| Formula | Space group | Case | Method | Remark | Result | experiment |
|---|---|---|---|---|---|---|
| (100)-oriented InTaO₄ surface | Cmmm | t_film = 6.8 Å | r2SCAN+D3(BJ)-ATM | - | theoretical min. direct gap 1.991 eV | - |
| (001)-oriented La₂NiS surface | Cmcm | t_film = 8.2 Å | r²SCAN | - | density of states N(E) averaged over approximately EF ± 0.2 eV 0.580 states/eV per atom | - |
| Mg₂VIn₃S₈ | R-3m | neutral magnesium-on-indium antisite (Mg_In), 28-atom simulation cell | PBEsol | - | density of states N(E) averaged over approximately EF ± 0.4 eV 0.260 states/eV per atom; spin polarization ratio near the Fermi energy 98.67 %; net spin magnetisation per cell 3 μB; maximum local spin moment 1.394 μB | - |
| Zr₃CN₂ | P-6m2 | - | LDA | doubtful: it includes the strain energy of another functional's geometry | E_form -1.7 eV atom⁻¹ | - |
| Ni₅Ag₃ | Cmmm | - | HISS | - | theoretical energy band gap 0.0 eV | - |
| CaCo₅Zn₇ | C2 | neutral missing cobalt atom (VCo) (next to 3 Co and 7 Zn), 26-atom simulation cell | r²SCAN | - | average outward relaxation of the first-neighbor shell around the defect -0.001 Å; greatest distance moved by any host atom 0.089 Å | - |
| (100)-oriented InSeO₃F surface | P2₁/m | t_film = 8.4 Å | PBEsol | - | conduction band minimum below the vacuum level 4.9 eV | - |
| ordered Sc₀.₇₅In₀.₂₅N | I4/mmm | silicon-for-indium substitution (SiIn), sublattice concentration 1/4 | r²SCAN | - | unit cell dimension a 4.507 Å; unit cell dimension c 9.074 Å; mean dopant–neighbour distance over the 6 closest atoms 2.104 Å; volumetric strain based on volume per atom -2.308 % | - |
| HfPd₂In | P4/mmm | - | r²SCAN | - | density of states N(E) averaged over approximately EF ± 0.4 eV 0.455 states/eV per atom | - |
| Zr4NiSi4 | C2/m | neutral Si vacancy (9-fold site), 27-atom cell | r²SCAN | - | average outward relaxation of the first-neighbor shell around the defect -0.015 Å; greatest distance moved by any host atom 0.056 Å | - |
| CoIrF6 | R-3 | Fe substituting for Co, 1 in 4 | r²SCAN | - | unit cell dimension a 4.992 Å; unit cell dimension c 13.65 Å; mean dopant–neighbour distance over the 6 closest atoms 1.947 Å; volumetric strain based on volume per atom 0.273 % | - |
| FePd2O6 | - | sheet | PBEsol | doubtful | work function φ 6.8 eV | - |
| Mg₃ZrCu₄ | R-3m | molybdenum-for-zirconium substitution (MoZr), sublattice concentration 1/4 | r2SCAN+SOC | doubtful: it includes the strain energy of another functional's geometry | energy of substitution 1.6 eV | - |
| ordered BeGeP₁.₅Sb₀.₅ | C2 | - | r²SCAN | - | theoretical energy band gap 0.6 eV | - |
| Y5GeTe4 | - | (001) film, about 9 Å thick, with Lu for the outermost Y | r²SCAN | - | density of states N(E) averaged over approximately EF ± 0.2 eV 0.412 states/eV per atom | - |
| (110)-oriented Sc₅RhPd₄ surface | P4/mmm | t_film = 9.2 Å | PBEsol | doubtful: the average over energy may be far from the value at the Fermi level itself, and can even change the other way | density of states N(E) averaged over approximately EF ± 0.2 eV 0.564 states/eV per atom | - |
| Cd2SSe | I41/amd | (110) surface, 7.8 Å film | LDA | - | conduction band minimum below the vacuum level 5.2 eV | - |
| Mg₃Sc₄Cu | P4/mmm | cadmium-for-magnesium substitution (CdMg) (13-fold site), sublattice concentration 1/12 | r²SCAN | - | unit cell dimension a 3.271 Å; unit cell dimension c 16.24 Å; mean dopant–neighbour distance over the 13 closest atoms 3.231 Å; volumetric strain based on volume per atom -0.713 % | - |
| V8W | I4/mmm | (101) surface, 11.3 Å film | r2SCAN+SOC | - | work function φ 3.9 eV | - |
| Ag₅Cu | P4/mmm | neutral missing copper atom (VCu), 24-atom simulation cell | HSE06 | - | density of states N(E) averaged over approximately EF ± 0.4 eV 0.237 states/eV per atom | - |
| CuGaGe | F-43m | (110) surface, 10.2 Å film | PBEsol | - | density of states N(E) averaged over approximately EF ± 0.2 eV 0.418 states/eV per atom | - |
| (010)-oriented Cd₂HgTe₃ surface | Pmn2₁ | t_film = 13.8 Å | r²SCAN | - | ionization energy 5.4 eV | - |
| (110)-oriented V₄Ru₃Co surface | P4/mmm | t_film = 10.5 Å | r²SCAN | doubtful | average nearest-neighbor distance ⟨dNN⟩ 2.476 Å; film thickness measured between the outermost atomic centers 8.645 Å; separation of the closest pair of atoms 2.386 Å | - |
| (11-20)-oriented RbMgIrCl₆ surface | P312 | t_film = 9.4 Å | LDA | - | ionization energy 6.2 eV | - |
| (110)-oriented K₂Li₂SnTe₄ surface | Fmm2 | t_film = 4.3 Å | PBEsol | - | ionization energy 5.2 eV | - |
| MnCO₃ | P2/c | neutral missing manganese atom (VMn), supercell size: 40 atoms, reference: pure elements | LDA | not the ground state; doubtful: it includes the strain energy of another functional's geometry | defect formation enthalpy ΔHf 2.4 eV | - |
| Hg₃Te₂Se | Pm | - | MS-B86bl | doubtful: it includes the strain energy of another functional's geometry | HgSe–HgTe mixing energy (R3m endmembers as reference) 7.555 meV/atom | - |
| Zr8N3O2 | C2/m | (110) surface, 11.0 Å film | HSE06 | - | theoretical energy band gap 0.0 eV | - |
| TiHf₂NbO₈ | P1 | neutral missing oxygen atom (VO) (site 3 of 4), supercell size: 36 atoms, reference: pure elements | PBEsol | - | defect formation enthalpy ΔHf 5.7 eV | - |
| HfZr₂S₃Se₃ | Cm | 2D sheet, 2L | r2SCAN+D3(BJ) | doubtful | conduction band minimum below the vacuum level 5.1 eV | - |
| FePt | Pmma | - | r2SCAN+rVV10 | - | density of states N(E) averaged over approximately EF ± 0.4 eV 0.697 states/eV per atom; maximum local spin moment 3.246 μB | FePt (CuAuI type, P4/mmm): ordered moment 2.8 μB (for Fe, 300 K, ordered, moment parallel to c, neutron diffraction) |
| ordered AgGa₀.₅Al₀.₅Se₂ | I-4 | neutral silver-on-gallium antisite (AgGa), supercell size: 32 atoms, reference: pure elements | PBEsol | - | defect formation enthalpy ΔHf 2.4 eV | - |